DFT results

Q: What does B3LYP-D4/C-PCM with 12 explicit outer waters give for the aqueous [MoO2(C3H2O4)(C3H3O4)(OH)]²⁻ ion (octahedral, singlet, ligand bound by 3 carboxyl O, protonated at carboxyl O; ligand, in any protonation state: malonate)?
A: The mean bond length from Mo to the ligand's carboxyl O is 2.171 Å, the mean bond length from Mo to oxo is 1.712 Å, the mean bond length from Mo to hydroxide is 1.900 Å, the number of hydrogen bonds donated to the outer waters is 0.00 and the number of hydrogen bonds accepted from the outer waters is 8.